First-principles data

Q: What does ωB97X give for Pb<sub>4</sub>Sn<sub>3</sub>S<sub>7</sub> [Cm, monoclinic] (remark: doubtful)?
A: The calculated maximum bandgap in the neighbourhood of the Fermi energy is 3.934 eV and the calculated ε(lowest unoccupied) − ε(highest occupied) is 3.934 eV.

Task: estimate the v2-sregTM result for NbW<sub>4</sub>Mo [Amm2, orthorhombic].
Answer: density of states within about 0.2 eV of the Fermi energy 0.421 states/eV per atom

Task: estimate the DFT-PBEsol result for the (100) facet of IrCo<sub>2</sub>Pt [P4/nmm, tetragonal] (5.6 Å film).
Answer: total magnetic moment per atom 1.1 μ_B/atom

Task: estimate the optB86b-vdW result for a neutral tantalum-on-aluminum antisite in Ta<sub>3</sub>AlB<sub>8</sub> [P6/mmm, hexagonal] (48-atom cell).
Answer: density of states within about 0.4 eV of the Fermi energy 0.269 states/eV per atom